Simulation summary

m-ZrO2, Ti_Zr–O_i center, charge -1, spin 1/2, about C1 symmetry, nucleus: Zr with 7 O at 2.06 to 2.28 Å, 3.2 Å from the atom with the most spin; DFT-HSE06 (remark: this charge is never the stable one; the isotropic part is numerically unsure by about 3 MHz; the isotropic part lacks core polarization); isotropic ⁹¹Zr hyperfine coupling a 6.54 MHz
bond scission CH3CH2OH* → CH3CHOH* + H* on Mo(110) bearing 1.1 coadsorbed toluene per nm², lateral cell area: 1.75 nm²; r2SCAN+rVV10//rev-vdW-DF2 (remark: the same calculation in rev-vdW-DF2 missed its lab check on clean surfaces' barriers; the clean surface's cell may differ in width); energy of the transition state less that on the clean surface, both relative to the gas 0.14 eV
amorphous In-Ga-O with In:Ga = 2:1, Ga atom (bonded to 4 O; 2.92 Å from the defect) at an O vacancy holding one H (charge -1; as H on metal; the missing O was bonded to 2 In and 2 Ga; nearest metals In at 1.9 Å, Ga at 1.9 Å, Ga at 2.1 Å, In at 2.6 Å and Ga at 3.5 Å); DFT-r2SCAN (remark: such values missed their lab check; a learned potential made the glass; metals trap two of the electrons, and in HSE06 such forms are almost never as stable as charge +1); quadrupole coupling C_Q of ⁷¹Ga 21.2 MHz; field-gradient asymmetry η 0.40
amorphous InGaZnO4 with 6.9 OH/nm², band of the O-H stretch of OH bonded to Ga and In (one mode per cell) at the reacting site after the step O-SiH2(NEt2)* + H2O → O-SiH2(OH)* + HNEt2 (earlier: SiH2(NEt2)2 binds at O-H and loses NEt2 as HNEt2), A_cell = 1.2 nm²; rev-vdW-DF2 (remark: such values missed their lab check in r2SCAN+rVV10; one small patch, and a learned potential made the glass; the product may have lower forms); harmonic wavenumber 3670 cm-1
MgO, Hg_Mg center, charge +1, spin 1/2, about D4h symmetry, nucleus: Hg with 6 O at 2.17 to 2.29 Å, part of the defect and with the most spin; DFT-HSE06 (remark: the isotropic part lacks core polarization); isotropic ¹⁹⁹Hg hyperfine coupling a -1880 MHz; axial ¹⁹⁹Hg hyperfine coupling b (A∥ = a + 2b) -138 MHz
Hf0.5Zr0.5O2:Tb (Pca2₁, 12.5% cation-site substitution, 3.12% of O sites vacant for charge balance), relaxed lattice parameters and positions (zero stress), one Hf14Zr14Tb4O62 SQS, no configurational averaging; r2SCAN+rVV10; mean bond length of O 2.146 Å
Rh(acac)(CO)2 adsorbed on Rh(211) precovered with 4.5 Si per nm², 1.78 nm² cell, acac: acetylacetonate; rev-vdW-DF2; shortest bond from adsorbate Rh to surface Si 2.37 Å; shortest bond from adsorbate Rh to surface Rh 2.67 Å; shortest bond from adsorbate C to surface Rh 2.02 Å; shortest bond from adsorbate O to surface Si 1.69 Å; shortest bond from adsorbate O to surface Rh 2.05 Å; longest C-C bond length within the adsorbate 1.52 Å
anatase TiO2(001) without adsorbates, etch step NF3(g) → 2 F (each on 1 Ti) + NF (on 1 O), with the surface's Ti-O and Ti-O parted (NF3 breaking its N-F bond), A = 1.28 nm² per surface cell; ωB97M-V//r2SCAN+rVV10 (remark: not checked against measurements; the surface is metastable, as it has a lower form); activation barrier (from the adsorbed state) 0.59 eV; transition-state energy (relative to the separated reactants) 0.24 eV; reverse barrier 5.20 eV; overall barrier (largest rise from any state to a later one) 0.59 eV
A-La2O3, Cr_La center, charge -2, spin 5/2, about C1 symmetry, nucleus: La with 7 O at 2.35 to 2.95 Å, 3.37 Å from the atom with the most spin, mean of 2 alike; DD-PBE0 on HSE06 geometries (remark: this charge is never the stable one; the ground state is unsure); net spin on the atom (in its Voronoi cell) 0.022 electrons
HfZrO4 in Pc, No. 7, F_O–Sr_Hf center, chemically ordered alloy, most stable configuration at every charge state; DD-r2SCAN (remark: not checked against measurements); relaxation volume (charge -3, Fermi level at the valence band top) 16.1 Å³; relaxation volume (charge -3, Fermi level at the conduction band bottom) 9.6 Å³
c-In2O3, Ga_In–N_O center, most favourable atomic arrangement for each defect charge; DD-r2SCAN (remark: its two charges lie on unlike sites or axes; not checked against measurements); transition level above valence band (0/-1) 2.70 eV; pressure coefficient of the transition level's height above the valence band (0/-1) 4 meV/GPa; pressure coefficient of the transition level's depth below the conduction band (0/-1) 31 meV/GPa
MoF5/SiH2I2 thermal ALD process for MoSi2 on Si-terminated hexagonal MoSi2(10-11), doses: 10 Pa for 2 s then 100 Pa for 10 s, with 5 s purges; a mean-field microkinetic model on rev-vdW-DF2 (worse than guessing on published processes) (remark: this model missed its lab check; some by-products' volatility is assumed; saturation is unsure, as dense layers rebuild the surface; no growth of MoSi2; that may be false, as this functional puts deposition too far uphill); net Mo growth per cycle (200 °C) 0.00 atoms/nm²; net Si growth per cycle (200 °C) 0.00 atoms/nm²
N2H4* → NH2NH* + H*, Ir(111), 2.5 Me-amd nm⁻² precoverage, 1.61 nm² cell, Me-amd: N,N'-dimethylacetamidinate; optB88-vdW//rev-vdW-DF2 (remark: the same calculation in rev-vdW-DF2 missed its lab check on clean surfaces' barriers; any barrier to entering the layer is left out); energy of the transition state relative to the gas-phase reactant -0.50 eV
hydroxyl-covered monoclinic HfO2(-111) with OH densities of 2.3 nm⁻² (terminal) and 2.3 nm⁻² (bridging), In atom (bonded to 3 Cl, and to 2 O of the surface) of intact adsorbed InCl3, adsorbed at an areal density of 0.76/nm²; PBEsol ΔSCF on r2SCAN+rVV10 geometries (remark: its lab check passed, but had no case like this; its calibration, in a metal, may not carry over); core-level In 3d5/2 binding energy (from the vacuum level of the adsorbate-free surface, calibrated to one measured line) 450.17 eV
near-interface O vacancy in HfO2/SiO2/strained Si0.5Ge0.5(001) (in-plane lattice constant of Si), 0.3 Å into the Si0.5Ge0.5 from interface 1, the upper (001) face of Si0.5Ge0.5 against SiO2, total charge 0, reaction: Si-Si + H2O → Si-OH + H-Si; DFT-r2SCAN (remark: one path at one site in one model; not checked against measurements); energy of the initial state relative to the neutral site alone and H2O in the gas -1.63 eV; energy of the transition state relative to the neutral site alone and H2O in the gas 1.56 eV; energy of the final state relative to the neutral site alone and H2O in the gas -0.05 eV
Ti–N bond-breaking step in wet etching of surface-oxidized titanium nitride by aqueous H2O2 (Ti(OH)3-NH2 cluster, no O–O scission), 3 extra explicit H2O, [etchant] = 1 M, incoming ligand coordinates to the metal first; r2SCAN-D4/SMD//B3LYP-D4 (remark: this method missed its lab check; includes the metal's uptake of water; the metal may hold too few waters); Gibbs energy of the reactant complex relative to the separated reactants (25 °C) -13.0 kJ/mol; Gibbs energy of the second transition state relative to the separated reactants (2 H transfers, 25 °C) 1.5 kJ/mol; Gibbs energy of the fourth transition state relative to the separated reactants (Ti-N breaks, 25 °C) -34.1 kJ/mol
(0001)-oriented wurtzite-phase ZnO, surface-hydroxylated to 5.6 bridging OH groups/nm², surface O atom (bonded to H and 2 Zn; 0.2 Å above the adsorbate-free surface's top heavy atom) beside intact adsorbed SiMe2(NMe2)2, adsorbed at an areal density of 0.92/nm²; r2SCAN on r2SCAN+rVV10 geometries (remark: the slab has an unscreened polarization field; a bond of the surface opens); Bader charge of O (ground state) -1.28 e; Bader charge of O (with the core hole, counting its charge) -0.85 e
In-Ga-Zn oxide (amorphous, 1:2:1 metal atomic ratio), metal with a share of the trapped electrons at interstitial H (charge -1; with two electrons trapped on metals); r2SCAN ΔSCF (remark: not checked against measurements; a learned potential made the glass; without the cell's charged background, about 0.2 eV higher per unit of positive charge; some sites may ionize in a larger cell; some sites include a lasting rearrangement of the glass; most sites are probably less stable than at charge +1); core-level Zn 2p binding-energy shift (relative to its element's mean in the defect-free film, mean over 10 sites where that is Zn) -0.22 eV; core-level Zn 2p binding-energy shift (relative to its element's mean in the defect-free film, lowest of 10 sites where that is Zn) -0.60 eV; core-level Zn 2p binding-energy shift (relative to its element's mean in the defect-free film, highest of 10 sites where that is Zn) 0.19 eV
activated complex for nitrogen diffusion into the aluminum-terminated (100) face of NiAl, nitrogen coverage 1.5 nm⁻², connecting the most favorable sites on the surface and at most 2.15 Å beneath it; rev-vdW-DF2; vibrational frequency of N in the fixed host (lower of two modes across the path) 433 cm⁻¹; vibrational frequency of N in the fixed host (higher of two modes across the path) 616 cm⁻¹
amorphous HfO2 film on a monolayer of MoS2, O atom (bonded to 3 Hf at 2.02 to 2.25 Å; 1.9 Å from the defect's centre; 4.9 Å into the amorphous HfO2 from the interface) at an O vacancy (charge +2; 5.1 Å into the amorphous HfO2 from the interface) in a stack; r2SCAN ΔSCF on HSE06+D3(BJ) geometries (remark: atoms' shifts narrowly missed their lab check; one small model of the interface; includes a wider rearrangement of the stack); core-level O 1s binding-energy shift (relative to the same atom without the defect) 0.63 eV
bare cobalt (0001) substrate, band of the symmetric Co-Cl stretch of Cl bonded to three Co (mixed with the motion of the slab's own bonds; Mo-Cl stretch of Cl bonded to two Co and Mo; one mode per cell) at the reacting site after the step MoCl5 → MoCl4* + Cl*, A_cell = 0.8 nm²; DFT-PBEsol (remark: not checked against measurements; the product may have lower forms); infrared intensity (per cell, field normal to the surface) 1.0 km/mol
nitrogen substituting for oxygen in amorphous indium gallium oxide with In:Ga = 1:5, E_F − E_CBM = 0, vs. ½N2 and ½O2; HSE06 (relaxed in HSE06) (remark: a learned potential made the glass; not checked against measurements, and a related check on crystals missed); standard deviation over sites of the formation energy (charge +1) 0.57 eV; standard deviation over sites of the formation energy (charge 0) 0.22 eV; standard deviation over sites of the formation energy (charge -1) 0.41 eV
clean (10-10)-oriented β-Si3N4 surface, etch step ClF3(g) → ClF2 (on 2 N) + F (on 1 Si), with the surface's N-Si and N-Si parted (ClF3 breaking its Cl-F bond), 1.32 nm² slab model; r2SCAN+rVV10; highest occupied level of the slab (before the step, relative to vacuum) -5.13 eV; lowest unoccupied level of the slab (before the step, relative to vacuum) -3.27 eV; change in the cell's outward dipole (with the products adsorbed, from the surface before the step) -0.50 e Å
Mn solute atom at a CSL interface of Rh(111) and Ti(0001), 1.00 nm² of interface per solute atom, supercell with 16:13 surface cells, rotation angle 13.9°, in-plane strains in Ti of 1.6% and 1.6%; RPBE (remark: the same calculation in r2SCAN missed its lab check; an idealized interface, with no sites tried inside the Ti; the conductor would break within itself first); Rice-Wang change in the work of separation per solute atom (negative if embrittling) (solute on the Ti fracture surface) 1.21 eV